First-principles data

r2SCAN, of the electrons alone, at long wavelengths run on Li₁₁TiBi₅ [Cm] finished: birefringence magnitude = 0.261, optical index n = 3.446
HSE06, of the electrons alone, at long wavelengths run on ZnPt₃O₆ [Cmmm] finished: birefringence magnitude = 0.418, optical index n = 2.804
r2SCANh, of the electrons alone, at long wavelengths run on MgZn₄O₅ [Cmc2₁] finished: birefringence magnitude = 0.020, optical index n = 1.901
HSEsol, of the electrons alone, at long wavelengths run on Tl2SeBr6 [I4/m] finished: birefringence magnitude = 0.000, optical index n = 2.337
r2SCANh, of the electrons alone, at long wavelengths run on Sn₆SiO₈ [F4̄3m] finished: birefringence magnitude = 0.000, optical index n = 2.184
r2SCAN, of the electrons alone, at long wavelengths run on BaMgF₄ (barium magnesium fluoride) [Cmc2₁] finished: birefringence magnitude = 0.027, optical index n = 1.500 [measured: refractive index 1.45 (at 530 nm, least principal value)]
HSE06, on the structure from r2SCAN+U, of the electrons alone, at long wavelengths run on Li₅MnF₈ [Cmmm] finished: birefringence magnitude = 0.048, optical index n = 1.429
r2SCAN, of the electrons alone, at long wavelengths run on Cu₂HgSiTe₃S [Cm] finished: birefringence magnitude = 0.420, optical index n = 3.496
PBE0, of the electrons alone, at long wavelengths run on HfO2 [Pca21] finished: birefringence magnitude = 0.046, optical index n = 2.097 [measured: HfO2 (phase not stated): refractive index 1.95 (infrared)]
HSE06+D3, of the electrons alone, at long wavelengths run on chalcopyrite copper gallium telluride finished: birefringence magnitude = 0.010, optical index n = 3.069 [measured: refractive index 3.3 (chalcopyrite)]
r2SCANh, of the electrons alone, at long wavelengths run on BiScO₄ [P2/c] finished: birefringence magnitude = 0.138, optical index n = 2.213
r2SCAN, of the electrons alone, at long wavelengths run on CsCd₂Br₅ [P2₁/m] finished: birefringence magnitude = 0.042, optical index n = 1.903
HSE06, of the electrons alone, at long wavelengths run on MgCrO₄ (magnesium chromate) [C2/m] finished: birefringence magnitude = 0.044, optical index n = 1.782
HSEsol, of the electrons alone, at long wavelengths run on Zn₄SeS₃ [Pmn2₁] finished: birefringence magnitude = 0.024, optical index n = 2.332
r2SCAN, of the electrons alone, at long wavelengths run on monoclinic zirconium dioxide [P2₁/c] finished: birefringence magnitude = 0.094, optical index n = 2.203 [measured: size of the birefringence 0.07 (baddeleyite, greatest minus least index), refractive index 2.19 (baddeleyite, at 589 nm)]
HSE06, of the electrons alone, at long wavelengths run on LiNbO2 [P63/mmc] finished: birefringence magnitude = 1.337, optical index n = 2.841
HSE06, of the electrons alone, at long wavelengths run on LiYSiO₄ [P2₁/c] finished: birefringence magnitude = 0.056, optical index n = 1.700
r2SCANh, of the electrons alone, at long wavelengths run on SrGa₂S₄ (strontium thiogallate) [Fddd] finished: birefringence magnitude = 0.205, optical index n = 2.159
HSEsol, of the electrons alone, at long wavelengths run on cubic aluminum arsenide finished: birefringence magnitude = 0.000, optical index n = 2.864 [measured: refractive index 3.1 (zincblende, 300 K)]
r2SCANh, of the electrons alone, at long wavelengths run on CaHgO₂ [R3̄m] finished: birefringence magnitude = 0.262, optical index n = 1.935
B3LYP, of the electrons alone, at long wavelengths run on CrVO4-type InPO4 [Cmcm] finished: birefringence magnitude = 0.029, optical index n = 1.714 [measured: refractive index 1.618 (orthorhombic, middle principal value)]
r2SCANh, of the electrons alone, at long wavelengths run on Y₃AlO₆ [Cmc2₁] finished: birefringence magnitude = 0.020, optical index n = 1.884
PBE0, of the electrons alone, at long wavelengths run on hexagonal dysprosia finished: birefringence magnitude = 0.042, optical index n = 1.986 [measured: Dy2O3 (Ia-3): refractive index 2.09]
r2SCANh, of the electrons alone, at long wavelengths run on Mg₂HgSe₃ [Cc] finished: birefringence magnitude = 0.034, optical index n = 2.313